First-principles data

r²SCAN predicts that PbBiPO₆ (P312, no. 149) has a hole effective mass (harmonic mean over directions) of 0.729 m0, a Voigt–Reuss–Hill shear modulus of 43.33 GPa, a modulus of elasticity (Hill average) of 115.3 GPa, an elastic tensor component C11 of 235.4 GPa and an elastic tensor component C12 of 138.7 GPa. r²SCAN predicts that InAl₅As₃P₃ (P3m1, no. 156) has a hole effective mass (harmonic mean over directions) of 0.320 m0.